Computed values

Within PBE0-D3(BJ)//ωB97X-D3(BJ), the gas-phase reaction WCl5 + cyclo[OSiH2OSiH2OSiH2OSiH2] → W(OSiH2OSiH2OSiH2OSiH2Cl)Cl4 (second reactant: a molecular model of a siloxane ring of four Si; surface modeled: silica) (remark: not checked against measurements; the new group bends back onto the metal, which a surface may not allow; strong spin-orbit coupling is left out) is found to have a reaction enthalpy at 298 K of -58.6 kJ/mol.

the exchange reaction SiH₃OCH₃(g) + AlH₃(g) → SiH₄(g) + AlH₂(CH₃O)(g) was studied in PW6B95-D3(BJ)//ωB97X-D3(BJ) (remark: not checked against measurements), where its reaction enthalpy at 298 K equals -55.3 kJ/mol.

Within PW6B95-D3(BJ)//ωB97X-D3(BJ), the protolytic elimination of H₂ from SiH₂FN(CH₃)₂ + HF to form SiHF₂N(CH₃)₂ in the gas phase is found to have a reaction enthalpy at 298 K of -145.7 kJ/mol.

Within r2SCAN-D4//ωB97X-D3(BJ), the exchange reaction Ta(CH₃)₃Cl₂(g) + AlCl₃(g) → Ta(CH₃)₂Cl₃(g) + Al(CH₃)Cl₂(g) (remark: not checked against measurements) is found to have a reaction enthalpy at 298 K of -17.9 kJ/mol.

Within r2SCAN-D4//ωB97X-D3(BJ), the gas-phase ligand exchange CuI + Al(CH3)2Cl → CuCl + Al(CH3)2I (remark: not checked against measurements) is found to have a reaction enthalpy at 298 K of 56.0 kJ/mol.

the gas-phase ligand exchange Rh(Me-amd)(CO)2 + GeH4 → RhH(CO)2 + GeH3N(C(CH3)(NCH3))(CH3) (Me-amd: N,N'-dimethylacetamidinate) was studied in r2SCAN-D4//ωB97X-D3(BJ) (remark: not checked against measurements), where its reaction enthalpy at 298 K equals 143.1 kJ/mol.

Within PBE0-D3(BJ)//ωB97X-D3(BJ), the protolytic elimination of HF from TiF₄ + PH₃ to form Ti(PH₂)F₃ in the gas phase (remark: the same calculation in ωB97M-V missed its lab check on transition metals' reaction enthalpies) is found to have a reaction enthalpy at 298 K of 139.3 kJ/mol.

the gas-phase protolysis PtH2(CH3)Cp + H2 → PtH3Cp + CH4 was studied in PBE0-D3(BJ)//ωB97X-D3(BJ) (remark: the same calculation in ωB97M-V missed its lab check on transition metals' reaction enthalpies), where its reaction enthalpy at 298 K equals -85.1 kJ/mol.

Within ωB97M-V//ωB97X-D3(BJ), the exchange reaction WO₂Cl₂(g) + Ga(CH₃)₃(g) → WO₂(CH₃)Cl(g) + Ga(CH₃)₂Cl(g) (remark: not checked against measurements) is found to have a reaction enthalpy at 298 K of -35.1 kJ/mol, a Gibbs energy of reaction at 100 °C and 1 bar of -38.4 kJ/mol, a Gibbs energy of reaction at 200 °C and 1 bar of -39.6 kJ/mol, a Gibbs energy of reaction at 300 °C and 1 bar of -41.0 kJ/mol and a Gibbs energy of reaction at 400 °C and 1 bar of -42.4 kJ/mol.

the gas-phase protolysis WOCl4 + CH3SH → WO(CH3S)Cl3 + HCl was studied in ωB97M-V//ωB97X-D3(BJ) (remark: this method missed its lab check on transition metals' reaction enthalpies), where its reaction enthalpy at 298 K equals 12.5 kJ/mol, its Gibbs energy of reaction at 100 °C and 1 bar equals 18.2 kJ/mol, its Gibbs energy of reaction at 200 °C and 1 bar equals 20.0 kJ/mol, its Gibbs energy of reaction at 300 °C and 1 bar equals 21.6 kJ/mol and its Gibbs energy of reaction at 400 °C and 1 bar equals 23.2 kJ/mol.

Within PW6B95-D3(BJ)//ωB97X-D3(BJ), the gas-phase addition Mo((CH3)3CN)2Cl2 + H2O → Mo((CH3)3CNH)((CH3)3CN)(OH)Cl2 (remark: not checked against measurements) is found to have a reaction enthalpy at 298 K of -40.4 kJ/mol.

the gas-phase ligand exchange CpRu(CO)2Et + TiCl₄ → CpRu(CO)2Cl + Ti(C₂H₅)Cl₃ was studied in PBE0-D3(BJ)//ωB97X-D3(BJ) (remark: not checked against measurements), where its reaction enthalpy at 298 K equals 58.7 kJ/mol.